compound & symmetry & theory & result \\
\hline
Ba5IrBr5 & C2/m, #12 & r2SCAN+rVV10 & E_f -1.78 eV atom⁻¹ \\
SrCaS2 & P63/mmc & r2SCAN+rVV10 shifted to the HSE06 gap & RI (long-wavelength limit) 2.12; electronic part of the relative permittivity (εel) 4.48; refractive index n (λ = 589 nm) 2.20; double refraction at long wavelengths 0.037; birefringence at 589 nm 0.049; Abbe number (νd) 19 \\
Li2Mn3TeO8 & C2/c, #15 & r2SCAN+U & hole effective mass along the b axis 2.7 m₀; hole effective mass mh* at 2° from [100] 14 m₀ \\
ScMg2Ge & P4/mmm, #123 & r²SCAN & average partial charge on scandium by Bader partitioning 1.23 e; average partial charge on germanium by Bader partitioning -2.73 e \\